Simulation summary

At the r2SCAN+rVV10 on rev-vdW-DF2 geometries level, an ordered monolayer of the phosphonic acid C4H11O3P (R-PO(OH)2 → RPO3* + H2, R = butyl) on clean Ag(111) (packing density 3.97 molecules/nm², 2 per supercell) (remark: this kind of calculation missed its lab check; such changes were mostly too negative) shows a work function change upon coating of 0.75 eV. At the DFT-r2SCAN level, BAs (F-43m) with 6.25% of the As atoms replaced by S (2.3×10²¹ cm⁻³) (periodic dopant array, charge state q = 0, cell fixed to the undoped r2SCAN lattice, local symmetry -43m) (remark: not checked against measurements) shows an average first-shell distance around sulfur of 2.038 Å, a S off-center displacement of 0.00 Å and a mean NN distance dNN of the replaced atom (undoped host) of 2.072 Å. According to HSE06 on r2SCAN geometries, a Ga atom (bonded to 4 O; 3.85 Å from the defect) at interstitial H (charge -1; as H on metal; nearest metals Zn at 1.6 Å, Ga at 1.7 Å, Ga at 3.1 Å, Zn at 3.2 Å and Zn at 3.4 Å) in a-Ga-Zn-O (cation ratio Ga:Zn = 1:5) (remark: such values missed their lab check; a learned potential made the glass; usually not the lowest form at this charge) has a C_Q(⁷¹Ga) of -13.4 MHz. At the BEEF-vdW on rescaled rev-vdW-DF2 geometries level, Pt in place of one Ni atom 5.0 Å below the Ni/Si-terminated NiSi(010) surface (axes b < a < c) (remark: the same calculation in rev-vdW-DF2 missed its lab check on pure metals) shows a formation energy of substitutional Pt on the Ni site, referenced to solid Pt and ferromagnetic solid Ni of -0.13 eV.